Crystal  Symmetry  System  Method  Result
Hf3N  P6322  -  HSE06  lowest ω<sub>opt</sub>(Γ) (< 0 if imaginary) 91.76 cm^-1
chalcostibite CuS<sub>2</sub>Sb  -  -0.8% biaxial strain in the (001) plane  PBEsol  lowest ω<sub>opt</sub>(Γ) (< 0 if imaginary) 30.43 cm^-1
AlCuW  #69  -  HSE06  lowest ω<sub>opt</sub>(Γ) (< 0 if imaginary) 103.8 cm^-1
GaCl2I  C2/m  -  rVV10  lowest ω<sub>opt</sub>(Γ) (< 0 if imaginary) 36.60 cm^-1
Sc2OS  R-3m  -  PBEsol  lowest ω<sub>opt</sub>(Γ) (< 0 if imaginary) 216.8 cm^-1
CdMgSSe  #156  +3% biaxial strain in the (0001) plane, other dimensions held  r²SCAN  lowest ω<sub>opt</sub>(Γ) (< 0 if imaginary) 29.99 cm^-1; average high-frequency dielectric constant 4.842; long-wavelength refractive index n<sub>∞</sub> averaged over polarisation directions 2.200
Ba2Zn4AlGaSn2  Amm2  -  PBEsol  lowest ω<sub>opt</sub>(Γ) (< 0 if imaginary) 36.98 cm^-1
Ir5Pt3  P4/mmm  -  HSE06  lowest ω<sub>opt</sub>(Γ) (< 0 if imaginary) 49.30 cm^-1
AlMo<sub>7</sub>  #123  -  PET-OMat-S (machine-learned potential)  lowest ω<sub>opt</sub>(Γ) (< 0 if imaginary) 130.6 cm^-1
rhombohedral Bi  R-3m  -1.5% uniaxial strain along [1-100]  PBEsol  lowest ω<sub>opt</sub>(Γ) (< 0 if imaginary) 66.49 cm^-1
GaLiSSe  #24  -0.75% biaxial strain in the (001) plane  HSE06  lowest ω<sub>opt</sub>(Γ) (< 0 if imaginary) 90.97 cm^-1
Ca<sub>2</sub>CuPd  #225  -  HSE06  lowest ω<sub>opt</sub>(Γ) (< 0 if imaginary) 58.28 cm^-1
Pd<sub>2</sub>Ti  #139  +3% uniaxial strain along [100]  PBEsol  lowest ω<sub>opt</sub>(Γ) (< 0 if imaginary) 137.8 cm^-1
cubic AlCl₆LiTl₂  Fm-3m  -  SevenNet-0 (machine-learned potential)  lowest ω<sub>opt</sub>(Γ) (< 0 if imaginary) 14.50 cm^-1
BNaRh<sub>3</sub>  #191  -  PET-OMAD-S (machine-learned potential)  lowest ω<sub>opt</sub>(Γ) (< 0 if imaginary) 70.73 cm^-1
H<sub>2</sub>Hg<sub>2</sub>O<sub>3</sub>  #164  -  r2SCAN+D3(BJ)  lowest ω<sub>opt</sub>(Γ) (< 0 if imaginary) -187.7 cm^-1
AgLuMg<sub>2</sub>  #216  -  SevenNet-l3i5 (machine-learned potential)  lowest ω<sub>opt</sub>(Γ) (< 0 if imaginary) 74.55 cm^-1
Ru2Al3  I4/mmm  -1.5% biaxial strain in the (110) plane  HSE06  lowest ω<sub>opt</sub>(Γ) (< 0 if imaginary) 147.6 cm^-1
Hf<sub>2</sub>N  #141  on the lattice of Ti2N  HSE06  lowest ω<sub>opt</sub>(Γ) (< 0 if imaginary) 156.6 cm^-1
Ba<sub>4</sub>ClIN<sub>2</sub>  #166  -  PBEsol  lowest ω<sub>opt</sub>(Γ) (< 0 if imaginary) 27.07 cm^-1
NbCu2  I4/mmm  -  HSEsol  lowest ω<sub>opt</sub>(Γ) (< 0 if imaginary) 158.6 cm^-1
As<sub>2</sub>ScSi<sub>2</sub>Zr  #99  -  PET-MAD-S 1.6 (machine-learned potential)  lowest ω<sub>opt</sub>(Γ) (< 0 if imaginary) 80.82 cm^-1
Ga4NAs3  Pmm2  -  r²SCAN  lowest ω<sub>opt</sub>(Γ) (< 0 if imaginary) 73.76 cm^-1
Al<sub>2</sub>As<sub>3</sub>In<sub>2</sub>Sb  #115  -  PBEsol  lowest ω<sub>opt</sub>(Γ) (< 0 if imaginary) 34.52 cm^-1